DFT results

When Cu₂ZnSiSSe₃ (Cc) is calculated with B3LYP (remark: doubtful: it includes the strain energy of another functional's geometry), the total energy with respect to the Cm configuration with 67% unlike-atom pairs is 1.175 meV atom⁻¹.
We ran HSE on Ti₄N₂O₅ (I4cm) (remark: without LO-TO splitting) and found that its top zone-centre optical mode is 801 1/cm.
When Ge₅SnS₅Se (P3m1) (pressure: 1.5 GPa) is calculated with GGA-PBEsol, the volume change is -2.689 %.
We ran HSE on NaCdF₃ (sodium cadmium fluoride) (R3c) (uniaxially strained by +1% along [112̄0]) and found that its a-axis length is 5.769 Å, its unit-cell edge length c is 15.16 Å, its mass density is 4.359 g/cm³, its avg. NN distance rNN is 2.229 Å, its minimum distance from Na to its nearest neighbors is 2.274 Å and its largest Na–ligand distance in the first coordination shell is 2.408 Å.